DFT results

r²SCAN+U run on Mg2MoO5 in P-1, triclinic finished: E_form = -2.55 eV/atom
r2SCAN meta-GGA run on Rb6BaI8 in Fm-3m, cubic finished: E_form = -1.79 eV/atom
r²SCAN+rVV10 run on Sb2SiSe5 in Cmc21, orthorhombic finished: E_form = -0.25 eV/atom
r2SCAN meta-GGA run on GaAlBN3 in P21, monoclinic finished: E_form = -1.11 eV/atom
r2SCAN meta-GGA run on Ag2InGe in P21/m, monoclinic, no spin finished: E_form = 0.01 eV/atom
r2SCAN meta-GGA run on Ga8C in P21/m, monoclinic finished: E_form = 0.14 eV/atom
r2SCAN meta-GGA run on Si3B4 in P1, triclinic finished: E_form = 0.03 eV/atom
HSE06 hybrid DFT run on LaSbO3 in Pnma, orthorhombic finished: E_form = -2.32 eV/atom